crystal & system & method & remark & result \\
\hline
clean (0001) facet of Ru & reaction MoOF4 → MoF4* + O*, 1.01 nm² periodic slab model & rev-vdW-DF2//r2SCAN+rVV10 & not checked against measurements; a structure isn't fully relaxed; its electronic state is in doubt & ΔE_rxn (separated reactants → adsorbed products) -1.62 eV \\
Nb + La system (two neutral atoms in free space) & lowest-energy state found, zero impact parameter, as a function of c.m. collision energy & scalar-relativistic ωB97M-V & not checked against measurements & classical turning point at 1 eV 1.864 Å; classical turning point at 3 eV 1.801 Å; classical turning point at 10 eV 1.664 Å; classical turning point at 30 eV 1.478 Å; classical turning point at 100 eV 1.222 Å; classical turning point at 300 eV 0.967 Å \\